Computed values

* ordered Hf0.5Ti0.5O2 in C2/m, #12, +2% (010) biaxial strain: PBE lattice parameter a 11.21 Å, lattice parameter b 3.891 Å, unit-cell parameter c 7.877 Å, theoretical density 5.990 g/cm³, mean nearest-neighbour (NN) spacing 1.977 Å, smallest first-neighbour distance of oxygen 1.906 Å [expt.: unstrained Hf0.5Ti0.5O2 (Pbcn): density = 7.21 g/cm³]